Simulation summary

Task: estimate the PBEsol result for NiPdPtRu3 [Pmm2, #25] (+2% biaxial strain in the (001) plane).
Answer: average DOS within approximately ±0.2 eV of the Fermi level 1.588 states/eV per atom

Task: estimate the LDA result for Ga2Fe6C [P4/mmm, #123] (-3.6% biaxial strain in the (100) plane, other dimensions held).
Answer: average DOS within approximately ±0.2 eV of the Fermi level 0.978 states/eV per atom, spin polarisation near the Fermi level -28.96 % and largest atomic spin magnetic moment 2.091 Bohr magnetons

Q: What does PBE give for famatinite-type Cu3AsSe4 (+0.75% biaxial strain in the (100) plane)?
A: The average DOS within approximately ±0.2 eV of the Fermi level is 0.398 states/eV per atom, the energy relative to the unstrained structure is 0.510 meV per atom and the mean in-plane stress σ∥ (positive = tensile) is 0.505 GPa.

Task: estimate the PBEsol result for PbSi2CGe2 [Imm2, #44] (on the lattice of SnSi2CGe2).
Answer: average DOS within approximately ±0.2 eV of the Fermi level 0.280 states/eV per atom